First-principles data

Within DFT (r2SCAN), triclinic SrMoSiO6 (space group P1) is found to have a density of 4.05 g/cm³, an energy above competing phases of 46 meV/atom and a cohesive energy of 6.05 eV/atom. Within DFT (r2SCAN), WC-type tungsten mononitride is found to have a density of 16.13 g/cm³, a cohesive energy of 6.53 eV/atom and a states at Fermi level of 0.492 per eV per atom. Measurements on WN (P-6m2) find a density of 15940 kg/m³ (hexagonal). Within DFT (r2SCAN), rhombohedral ordered Ba0.5Ca0.5Sn2 (space group R-3m) is found to have a density of 5.29 g/cm³, a cohesive energy of 3.46 eV/atom and a states at Fermi level of 0.081 per eV per atom. AgSbO3 (space group P-1) was studied in DFT (r2SCAN), where its density equals 6.64 g/cm³ and its cohesive energy equals 3.89 eV/atom. Within r²SCAN+U, tetragonal Cs2MnF5 (space group P4/mmm) is found to have a density of 3.97 g/cm³ and an energy above competing phases of -28 meV/atom. orthorhombic CuNi2PtO5 (space group Cmmm) was studied in r²SCAN+U, where its density equals 8.01 g/cm³, its energy above competing phases equals 41 meV/atom and its states at Fermi level equals 0.21 per eV per atom. Within DFT (PBEsol), trigonal Li4TaV2Mo5N12 (space group P321) is found to have a density of 7.22 g/cm³, an energy above competing phases of 7 meV/atom and a states at Fermi level of 0.36 per eV per atom. Within DFT (r2SCAN), rhombohedral CsAgF6 (space group R-3) is found to have a density of 4.22 g/cm³, an energy above competing phases of -42 meV/atom and a cohesive energy of 2.61 eV/atom. Within DFT (r2SCAN), SrYAlTiO6 (space group P42/n) is found to have a density of 5.25 g/cm³, an energy above competing phases of 44 meV/atom and a cohesive energy of 6.63 eV/atom. monoclinic CuMg3SbF5 (space group P2_1) was studied in r²SCAN+rVV10, where its density equals 4.41 g/cm³ and its energy above competing phases equals 66 meV/atom. trigonal Zn3CoTe5 (space group P3) was studied in r²SCAN+rVV10, where its density equals 6.25 g/cm³, its energy above competing phases equals 41 meV/atom, its cohesive energy equals 2.89 eV/atom and its states at Fermi level equals 0.18 per eV per atom. Tl2MgSnTe4 (space group P2/m) was studied in r²SCAN+rVV10, where its density equals 7.09 g/cm³, its energy above competing phases equals 51 meV/atom, its cohesive energy equals 2.93 eV/atom and its states at Fermi level equals 0.40 per eV per atom. Within DFT (PBEsol), cubic Nb5Co3 (space group Im-3m) is found to have a density of 8.95 g/cm³, an energy above competing phases of 183 meV/atom and a states at Fermi level of 0.75 per eV per atom. Within DFT (r2SCAN), tetragonal SrIr2O5 (space group P4bm) is found to have a density of 9.23 g/cm³, an energy above competing phases of 213 meV/atom, a cohesive energy of 5.08 eV/atom and a states at Fermi level of 0.34 per eV per atom. HoMnFeSiC (space group C2/m) was studied in DFT (r2SCAN), where its density equals 7.70 g/cm³, its energy above competing phases equals -8 meV/atom and its states at Fermi level equals 0.44 per eV per atom. orthorhombic Nb2Mn (space group Cmmm) was studied in DFT (r2SCAN), where its density equals 8.01 g/cm³, its energy above competing phases equals 7 meV/atom, its cohesive energy equals 5.38 eV/atom and its states at Fermi level equals 0.80 per eV per atom. tetragonal ScGaHfO5 (space group I4/mmm) was studied in DFT (r2SCAN), where its density equals 5.80 g/cm³, its energy above competing phases equals 186 meV/atom and its cohesive energy equals 6.53 eV/atom. triclinic Sc2ZrSnO6 (space group P1) was studied in DFT (r2SCAN), where its density equals 5.21 g/cm³ and its cohesive energy equals 6.63 eV/atom. Zr2SnO2 (space group I4/mmm) was studied in DFT (r2SCAN), where its density equals 6.93 g/cm³, its energy above competing phases equals 136 meV/atom, its cohesive energy equals 6.41 eV/atom and its states at Fermi level equals 0.43 per eV per atom. Within r²SCAN+rVV10, Cu7Ga4Sb8 (space group P3) (no spin) is found to have a density of 6.60 g/cm³, a cohesive energy of 3.35 eV/atom and a states at Fermi level of 0.328 per eV per atom. Within DFT (r2SCAN), monoclinic Co5Ni2In11 (space group C2) is found to have a density of 8.52 g/cm³, an energy above competing phases of 54 meV/atom, a cohesive energy of 3.32 eV/atom and a states at Fermi level of 0.44 per eV per atom. Within r²SCAN+rVV10, monoclinic Mn3CoP3 (space group Pm) is found to have a density of 6.06 g/cm³, an energy above competing phases of 48 meV/atom, a cohesive energy of 4.29 eV/atom and a states at Fermi level of 0.36 per eV per atom. Within DFT (r2SCAN), monoclinic K2ReCl2F4 (space group C2/m) is found to have a density of 3.92 g/cm³, an energy above competing phases of 27 meV/atom and a cohesive energy of 4.05 eV/atom. Within r²SCAN+rVV10, orthorhombic NiVTe2 (space group Pmna) is found to have a density of 6.92 g/cm³, an energy above competing phases of 13 meV/atom, a cohesive energy of 4.12 eV/atom and a states at Fermi level of 0.20 per eV per atom.